Simulation summary

[rev-vdW-DF2] α-cristobalite SiO2(101) surface with 4.9 single silanol groups per nm², band of the antisymmetric Si-O stretch of O bonded to two Si (one mode per cell) at the reacting site after the step O-H* + SiH3(NiPr2) → O-SiH3* + HNiPr2, slab model with a cell area of 1.6 nm² (remark: such values missed their lab check in r2SCAN+rVV10; another conformer than in r2SCAN+rVV10; the product may have lower forms): ω_harm = 1088 cm-1